formula, space group, case, method, result, experiment
tetragonal AlSb (aluminum antimonide), P4_2/mnm, -, r²SCAN+rVV10, calculated density 4.03 g/cm³; decomposition energy (negative if stable) 84 meV atom⁻¹; cohesive energy 3.42 eV/atom, "AlSb (F-43m): cohesive energy 3.6 eV per atom; AlSb (zincblende, F-43m): density 4.22 g/cm³"
CuAu-I InAlAs2, -, "temperature: 300, mass of: In, mass: 27.0", "Boltzmann equation in r²SCAN+rVV10, with In's mass set to 27", "wave-like tunneling fraction of the lattice thermal conductivity at room temperature from the Boltzmann transport equation in r2SCAN with the mass of one element altered 0.12 %; r2SCAN BTE 4ph share of heat-carrying phonon scattering at room temperature with mass substitution on one element 17.8 %; phonon mean free path at 50% cumulative lattice thermal conductivity at room temperature (BTE, r2SCAN, one element's mass changed) 300.7 nm; lattice thermal conductivity along the a axis at room temperature from the Boltzmann transport equation in r2SCAN with the atomic mass of one element changed 48.24 W m-1 K-1; r2SCAN lattice thermal conductivity κ_lat in the b direction at room temperature from the Boltzmann transport equation with one element's mass altered 48.24 W m-1 K-1; lattice thermal conductivity along the c axis at room temperature (BTE, r2SCAN, one element's mass modified) 42.96 W m-1 K-1", -
tetragonal Bi2O3 (bismuth oxide), P-42_1c, (1 0 1) slab, r2SCAN, γ_surf 0.37 J/m2, -
orthorhombic BaAu2SnTe4, C222_1, temperature: 300, HSE06, "highest principal lattice thermal conductivity at room temperature from the Peierls–Boltzmann equation with the HSE06 hybrid functional 0.57 W m-1 K-1; isotropic average of κl at room temperature in the absence of isotopic disorder (HSE06 Boltzmann transport calculation) 0.39 W m-1 K-1; relative contribution of four-phonon processes to the scattering of heat-carrying modes at room temperature, from the Boltzmann transport equation with HSE06 16.7 %; phonon MFP at 50% of cumulative κL at room temperature from the HSE06 Boltzmann transport equation 11.7 nm; BTE-calculated a-axis lattice thermal conductivity κL at room temperature at the HSE06 level 0.57 W m-1 K-1; lattice thermal conductivity κb at room temperature from HSE06 BTE calculations 0.30 W m-1 K-1", -
hexagonal YRu3B2, P6/mmm, (10-11) slab, r²SCAN+rVV10, electron work function 4.18 eV, -
hexagonal HfCo3B2, P6/mmm, -, r2SCAN, magnetic moment per atom 0.00 μB/atom, -
trigonal Mo2AsTe4, P-3m1, -, r²SCAN+rVV10, magnetic moment per atom 0.00 μB/atom, -
monoclinic GeSi2N4, Cc, -, r2SCAN, V/N 11.1 Å3/atom, -
tetragonal YCo2B2, I4/mmm, -, r2SCAN, calculated density 6.45 g/cm³; decomposition energy (negative if stable) -48 meV atom⁻¹; cohesive energy 5.70 eV/atom; DOS at the Fermi level 0.30 per eV per atom, -
rhombohedral BaSr3In6Ga2Ge15, R3, -, r2SCAN, V/N 25.8 Å3/atom, -
trigonal GaSiCN, P3m1, -, HSE06, theoretical band gap Eg 3.93 eV, -
orthorhombic Ca2GaAlO5, Ima2, -, r2SCAN, V/N 11.5 Å3/atom, -